Computed values

r2SCAN+U predicts that AlMo31O48 (space group R3) has a volume of 11.9 Å³ per atom. r2SCAN predicts that the (001) surface of VZn (space group Cmme) (slab: large) has an adsorption energy of O by r2SCAN of 0.38 eV. r2SCAN gives Ba₇Al₂Bi (space group Cmc2₁, no. 36) an energy of formation of -0.34 eV per atom. r2SCAN gives ErCs$_3$As$_2$(010) (space group Ibam) (remark: 4f levels left out) an ionization potential of 1.61 eV. PBEsol predicts that In$_4$W$_6$Ti$_4$Cs (space group P4/mmm) has a bulk modulus of 63 GPa. r2SCAN predicts that RhGaMn$_2$Zn$_2$O$_8$ (space group P4$_3$2$_1$2) has a volume of 10.7 Å³ per atom. r2SCAN+rVV10 predicts that Sc$_3$Li$_2$RbO$_6$ (space group P6$_3$/mmc) has an energy of formation of -3.16 eV per atom. r2SCAN+rVV10 predicts that CuSrBaH$_5$ (space group Ama2) has a density of 4.09 g/cm³, an energy above competing phases of -2 meV/atom and a cohesive energy of 3.03 eV/atom.